Simulation summary

We ran GFN1-xTB (tight binding) on InAlP2 (space group P-4m2) (+1% biaxial strain in the (110) plane) and found that its volume is 23.9 Å³/atom.